Computed values

When a surface O atom (bonded to 2 Sn, and to Mo of the adsorbate; 0.1 Å below the adsorbate-free surface's top heavy atom) beside the adsorbed product of the step MoO2Cl2 → MoO2Cl* + Cl* on bare rutile SnO2(110) (coverage 0.78 per nm²) is calculated with r2SCAN on r2SCAN+rVV10 geometries (remark: the product may have lower forms), the ground-state partial charge on O from Bader analysis is -1.17 e and the atoms-in-molecules (AIM) charge on O with the core vacancy present and its charge counted is -0.76 e.
When Ga_i (within the layer) in free-standing single-layer GaTe is calculated with hybrid DFT (HSE06), the preferred charge state when the Fermi level lies at the middle of the band gap is 1 e, the largest stable q (signed) is 1 e and the smallest stable q (signed) is -1 e.
We ran rev-vdW-DF2//r2SCAN+rVV10 on the reaction SbH3(g) → SbH2* + H* (dissociative adsorption) at the two atoms of one dimer (bare Ge and bare Ge) on clean Si(001) 2×1 (lateral cell area of 2.36 nm²) (remark: r2SCAN+rVV10 missed its lab check on barriers; a barrierless path may exist) and found that its activation energy from the adsorbed state is 0.67 eV, its ETS − E(separated reactants) is -0.10 eV and its activation energy of the reverse reaction is 1.65 eV.
We ran HSE06 on r2SCAN geometries on an O atom (bonded to 1 In, 1 Ga and 1 Zn; 2.82 Å from the defect) at interstitial H (charge -1; as H on metal; nearest metals Ga at 1.6 Å, In at 2.2 Å, Ga at 3.0 Å, Zn at 3.0 Å and Ga at 3.3 Å) in a-In–Ga–Zn–O with cation ratio In:Ga:Zn = 2:3:1 (remark: such values missed their lab check; a learned potential made the glass; usually not the lowest form at this charge; includes a lasting rearrangement of the glass) and found that its ¹⁷O quadrupole coupling constant (C_Q) is 5.43 MHz.
When C-substituted Pca2₁ Hf₀.₅Zr₀.₅O₂, 6.25% of cation sites (zero stress, one Hf₁₅Zr₁₅C₂O₆₄ special quasirandom structure (SQS)) is calculated with hybrid DFT (HSE06), the direction-averaged clamped-strain static permittivity is 21.5, the εa at fixed strain (static, long axis) is 19.3, the ε22^S (static) is 21.7 and the static relative permittivity εr along the polar c-axis at constant strain is 23.5.
We ran binary-encounter-Bethe (BEB) theory on Hartree-Fock orbitals with an ωB97M-V threshold on gaseous CF3O (name: trifluoromethoxy radical) (remark: not checked against measurements) and found that its electron energy at the peak of the ionisation cross section is 127 eV.
We ran r2SCAN+rVV10 on the arsenic dangling bond backed by two gallium atoms in the vicinity of the interface of Al₂O₃ with arsenic-terminated GaAs(001) (0.7 Å into the GaAs from interface 1, the upper As-terminated (001) face of GaAs against Al2O3, total charge 0, reaction: among the atoms of As• + HF, a step that breaks As-As, O-Al and F-H and forms As-H, As-As and Al-F) (remark: one path at one site in one model; may include a change elsewhere in the stack; not checked against measurements) and found that its reaction energy ΔEr with non-interacting reactants and non-interacting products is -0.08 eV.
When an isolated pair of neutral F and Na atoms (lowest electronic state found, relative to the separate atoms) is calculated with scalar-relativistic ωB97M-V (remark: not checked against measurements), the two-body interaction energy at 0.8 Å separation is 58.24 eV, the two-body interaction energy at 0.9 Å separation is 41.16 eV, the two-body interaction energy at 1 Å separation is 27.22 eV, the two-body interaction energy at 1.1 Å separation is 16.06 eV, the two-body interaction energy at 1.2 Å separation is 7.932 eV and the two-body interaction energy at 1.3 Å separation is 2.664 eV.
We ran r2SCAN+rVV10 on ethanol adsorbed on O-terminated TiN(111) with 1 ML O on the sites of the next N layer and H on 1/3 of the O atoms (slab cell with a surface area of 0.93 nm²) (remark: not checked against measurements) and found that its adsorption energy of the intact molecule, negative when bound is -0.79 eV.
When Mg on Si's site in beta-Si3N4 [P63/m] (charge -2, no free-carrier scattering, 1e20 defects/cm³) is calculated with PBEsol (partly with r2SCAN force constants) + T-matrix and Boltzmann transport (remark: the same calculation in r2SCAN missed its lab check on dopants that give free carriers; this method makes the pure crystal's conductivity far too high), the average phonon-defect relaxation rate 1/τ at 2 THz, mass mismatch only is 0.0028 ns⁻¹, the average phonon-defect relaxation rate 1/τ at 3 THz, mass mismatch only is 0.017 ns⁻¹, the average phonon-defect relaxation rate 1/τ at 4 THz, mass mismatch only is 0.042 ns⁻¹, the average phonon-defect relaxation rate 1/τ at 6 THz, mass mismatch only is 0.31 ns⁻¹, the average phonon-defect relaxation rate 1/τ at 8 THz, mass mismatch only is 1.0 ns⁻¹ and the average phonon-defect relaxation rate 1/τ at 12 THz, mass mismatch only is 1.5 ns⁻¹.
When the gas-phase reaction [Sn(OMe)2]2 → 2 Sn(OMe)2 is calculated with a collision-limit estimate on CCSD(T)//PBE0-D3(BJ) (remark: not checked against measurements), the upper limit of log10 k∞ (k∞ in s⁻¹) at 200 °C is 0.6, the upper limit of log10 k∞ (k∞ in s⁻¹) at 300 °C is 3.9 and the upper limit of log10 k∞ (k∞ in s⁻¹) at 400 °C is 6.2.
We ran ωB97M-V/SMD//B3LYP-D4 on the silicon nitride wet-etch step in which water, aided by H₂SO₄, cleaves the Si-N bond of the model cluster SiF₃-NHSiH₃ in aqueous solution (with 3 extra water molecules treated explicitly, 1 mol L⁻¹ preassembled etchant, via an associative pathway) (remark: this method missed its lab check; in ωB97M-V/SMD it lies below a neighboring minimum, so is no barrier from that side) and found that its ΔG(TS4) vs. separated reactants (2 H transfers, 25 °C) is -15.3 kJ mol⁻¹.
When anatase TiO2 ((001) film at -0.5% biaxial strain, space group I41/amd) is calculated with G0W0@PBEsol on r2SCAN+rVV10 geometries (remark: not checked against measurements), the calculated band-gap energy is 3.96 eV.
We ran r2SCAN+rVV10//rev-vdW-DF2 on CH3CH2CH3 adsorbed on Si-terminated C54-TiSi2(111) (remark: the same calculation in rev-vdW-DF2 missed its lab check on binding energies) and found that its G_ads (harmonic), 10 Pa, 200 °C is 0.77 eV, its G_ads (harmonic), 10 Pa, 300 °C is 0.98 eV and its G_ads (harmonic), 10 Pa, 400 °C is 1.18 eV.
When the gas-phase dissociative electron attachment e⁻ + Al(OiPr)3 → Al(OiPr)2 + OiPr⁻ is calculated with r2SCAN-D4//ωB97X-D3(BJ) (remark: not checked against measurements), the thermochemical reaction threshold ΔE(0 K) is 3.05 eV.
We ran rev-vdW-DF2 on Ga in place of one Ni atom 4.0 Å below the Ni/Si-terminated NiSi(111) surface (axes b < a < c) and found that its Ga z-coordinate relative to the top atoms of the clean slab (positive towards vacuum) is -3.89 Å, its Ga offset from the lattice site is 0.10 Å, its shortest Ga–Si distance is 2.44 Å, its shortest Ga–Ni distance is 2.60 Å, its Bader net atomic charge Q(Ga) is 0.16 e and its maximum host-atom displacement is 0.22 Å.
We ran harmonic transition-state theory on r2SCAN+rVV10//rev-vdW-DF2 on the reaction Rh(acac)(cod)* → Rh(acac)* + cod* on Rh(211) (acac: acetylacetonate, cod: 1,5-cyclooctadiene) (remark: the same calculation in rev-vdW-DF2 missed its lab check on barriers; only an estimate, as no saddle converged; the slab's lower magnetic state isn't used) and found that its log10 of the forward rate coefficient in s⁻¹ at 200 °C is 0.8, its log10 of the forward rate coefficient in s⁻¹ at 300 °C is 3.2, its log10 of the forward rate coefficient in s⁻¹ at 400 °C is 5.0, its lg(k_rev/s⁻¹) at 300 °C, site-normalised, unit coverages is -8.4 and its log10 of the probability of reaction per surface impingement from the gas at 300 °C is 0.0.
When the band of the umbrella of CH3 bonded to Si (3 modes per cell) at the reacting site after the step O-H* + SiMe3Cl → O-SiMe3* + HCl on hydroxylated alpha-Al₂O₃ (0001) carrying 15.3 × 10¹⁴ bridging OH/cm² (A_cell = 1.4 nm²) is calculated with HSE06-D3(BJ) (remark: not checked against measurements; the product may have lower forms), the IR band intensity per simulation cell (electric field along the surface normal) is 33 km/mol.
We ran DFT (r2SCAN) on cleavage along a (111) plane doped with Sc at Cu sites in Cu [Fm-3m, no. 225] (1 Sc per 4 primitive in-plane unit cells (planar density 4.52 × 10¹⁴ cm⁻²), electrically neutral cell, fracture plane between layers initially 2.06 Å apart) and found that its traction at a rigid opening displacement of 2.2 Å is 3.74 GPa.
We ran HSE06 + transition-state theory with a kT/h prefactor on a near-interface Si dangling bond backed by three Si, Si₂N₂O on Si(001) (1.0 Å into the Si from interface 2, total charge 0, reaction: Si• + H2 → Si-H + H) (remark: one path at one site in one model; the released atom ends up bonded, not free; an end point may not be fully relaxed; the path dips below its end; this method missed its lab check) and found that its log10 k_−1 (k_−1 in s⁻¹, reverse step, ZPE-corrected) at 125 °C is 3.1 and its log10 k_−1 (k_−1 in s⁻¹, reverse step, ZPE-corrected) at 400 °C is 7.3.
We ran DD-PBE0 on F_O in amorphous In-Ga-Zn-O (In:Ga:Zn = 1:2:1) (replacing O that had bonds to Ga (1.88 Å), Zn (2.03 and 2.12 Å) and In (2.32 Å), n-type limit (EF at CBM), ½F₂ and ½O₂ reservoirs) (remark: a learned potential made the glass; not checked against measurements; one site in one model; includes a lasting rearrangement of the glass) and found that its formation energy in charge state +1 is -0.21 eV and its formation energy in charge state -1 is -0.11 eV.
When the reaction N-H* + SiMe3(NMe2) → N-SiMe3* + HNMe2 (SiMe3(NMe2) = (dimethylamino)trimethylsilane) on Si(100)-(2×1) surface with one NH₂ and one H per dimer and all NH₂ groups aligned on one side of the row (1.18 nm² supercell, gas pressure 10 Pa) is calculated with transition-state theory on rev-vdW-DF2//r2SCAN+rVV10 (remark: this method missed its lab check on sticking probabilities), the base-10 logarithm of the per-site net rate in s⁻¹ at 150 °C, assuming no competing reactions is -11.7, the base-10 logarithm of the per-site net rate in s⁻¹ at 250 °C, assuming no competing reactions is -10.0, the base-10 logarithm of the per-site net rate in s⁻¹ at 350 °C, assuming no competing reactions is -8.8 and the base-10 logarithm of the per-site net rate in s⁻¹ at 450 °C, assuming no competing reactions is -7.9.
We ran G0W0 from r2SCAN + r2SCAN relaxation energies on a P interstitial (Pᵢ) in hexagonal GaN (remark: a lower state may be missing; the host's gap may be too narrow; not converged with the cell's size; not checked against measurements) and found that its (1-/0) charge transition level above the VBM is 3.02 eV.
When SiF₄ adsorbed on hydroxylated α-cristobalite SiO₂(101) with 4.9 single Si–OH groups per nm² (molecularly adsorbed at 0.61 per nm²) is calculated with r2SCAN+rVV10, the distortion energy of the surface on adsorption is 0.01 eV, the deformation energy of the adsorbate is 0.01 eV, the interaction energy between the deformed adsorbate and the deformed surface is -0.38 eV, the change in nonlocal dispersion energy on adsorption is -0.17 eV, the change in zero-point energy upon adsorption is 0.02 eV and the highest harmonic vibrational frequency of the adsorbate is 1022 cm-1.
When the O + Na system (two neutral atoms in free space) (lowest-lying electronic state obtained) is calculated with scalar-relativistic r2SCAN, the highest occupied molecular orbital energy at a separation of 0.3 Å is -6.43 eV, the highest occupied molecular orbital energy at a separation of 0.35 Å is -5.69 eV, the highest occupied molecular orbital energy at a separation of 0.4 Å is -4.79 eV, the highest occupied molecular orbital energy at a separation of 0.45 Å is -4.28 eV, the highest occupied molecular orbital energy at a separation of 0.5 Å is -4.36 eV and the highest occupied molecular orbital energy at a separation of 0.6 Å is -3.74 eV.
We ran PBE0-D3(BJ) on the gas-phase reaction WO2(OtBu)2 → WO2(OH)(OtBu) + Me2C=CH2 (remark: not checked against measurements) and found that its heat of reaction at 298 K (ΔH, negative if exothermic) is 83.5 kJ mol⁻¹ and its reaction entropy at a temperature of 298 K and a pressure of 1 bar is 197 J/(mol K).
We ran DFT-PBEsol on chemical (antisite) disorder in Al₂Sc [Fd-3m, no. 227] (long-range order parameter S = 0.76, with 1 fully ordered and 0 fully disordered) and found that its Fermi-level DOS per atom is 0.63 states/(eV atom) and its energy per atom relative to the perfect crystal is 0.131 eV atom⁻¹.
When the etch step *HfF4 + HCl(g) → *HfF4-Cl + H (on 1 O) (HCl splitting its H-Cl bond) on fluorinated m-HfO₂(-111), F areal density 18.3 × 10¹⁴ cm⁻² (1.31 nm² cell, Hf site starting with 1.96, 1.98 and 2.22 Å bonds to O and 2.01, 2.05, 2.14 and 2.34 Å bonds to F) is calculated with RPBE//r2SCAN+rVV10 (remark: not checked against measurements; the surface is metastable, as it has a lower form), the adsorption energy before reaction (negative if bound) is 0.25 eV and the ΔE_rxn (separated reactants → product) is 1.95 eV.
We ran r2SCAN+SOC on Hf2Pt3 [I4/mmm] (r2SCAN structure) (remark: the lattice has imaginary phonons at 295 K in one or more functionals) and found that its areal ballistic conductance for transport normal to the (001) plane is 0.390 ×10¹⁵ S/m², its areal ballistic conductance for transport normal to the (100) plane is 0.579 ×10¹⁵ S/m², its areal ballistic conductance for transport normal to the (110) plane is 0.619 ×10¹⁵ S/m², its areal ballistic conductance for transport normal to the (101) plane is 0.575 ×10¹⁵ S/m² and its areal ballistic conductance for transport normal to the (111) plane is 0.616 ×10¹⁵ S/m².
When the elementary step Al(C₂H₅)₃Br* → Al(C₂H₅)₃* + Br* on the Al-terminated (110) surface of γ-TiAl is calculated with r2SCAN+rVV10//rev-vdW-DF2 (remark: the same calculation in rev-vdW-DF2 missed its lab check; the slab's lower magnetic state isn't used), the transition-state energy relative to the adsorbed reactant is 0.52 eV.
We ran RPBE on r2SCAN geometries on W on V's site in V2N [P-31m] (rich limits set by the pure elements or spontaneous vacancies, ignoring other compounds) (remark: not checked against measurements) and found that its dissolution energy of W from bulk W (V-rich) is 1.26 eV and its dissolution energy of W from bulk W (N-rich) is -0.01 eV.
We ran DFT (r2SCAN) on an O atom (bonded to 1 In and 2 Ga at 1.82 to 2.08 Å) in amorphous In-Ga oxide (In:Ga = 1:2) (defect-free, quenched sample 2) (remark: such values missed their lab check; a learned potential made the glass) and found that its ¹⁷O quadrupole coupling constant (C_Q) is 4.86 MHz and its quadrupole asymmetry parameter η is 0.38.